Simulation summary

Ca₄PCl₅ (space group #12), +2% [100] uniaxial strain, lateral dimensions fixed by r²SCAN -> static εr 7.3
ordered Na₀.₇₅Li₀.₂₅HS (space group #1) by PBEsol -> static εr 5.0
NbFr₂OF₅ (space group #107) by r²SCAN -> static εr 6.4
ordered Mg₀.₅Hg₀.₅Te (space group #122) by r²SCAN (remark: doubtful) -> static εr 13.2